DFT results

HSE06 + spin-orbit coupling predicts that n-type conduction in La₃SnO₆ (space group Cmc2₁) has a thermopower S with 1e+18 carriers/cm³ at 300 K of 0 μV K⁻¹, a thermopower S with 1e+19 carriers/cm³ at 300 K of -3 μV K⁻¹, a thermopower S with 1e+20 carriers/cm³ at 300 K of -23 μV K⁻¹ and a thermopower S with 1e+21 carriers/cm³ at 300 K of 3 μV K⁻¹.
HSE06 + spin-orbit coupling gives p-type conduction in C₃H₁₁AlOSi (space group C2/c) (remark: The holes are so heavy that they may hop rather than move in bands, which the calculation assumes) a maximum power factor per unit relaxation time (PF/τ) at 300 K of 8.8 ×10¹⁰ W/(m K² s), a maximum power factor per unit relaxation time (PF/τ) at 600 K of 12 ×10¹⁰ W/(m K² s) and a maximum power factor per unit relaxation time (PF/τ) at 900 K of 13 ×10¹⁰ W/(m K² s).